At the PET-OMat-S (machine-learned potential) level, a 2D sheet of AlGa2Se2S shows an energy of mixing from Ga3Se2S and Al3Se2S as such sheets of 0.399 meV/atom.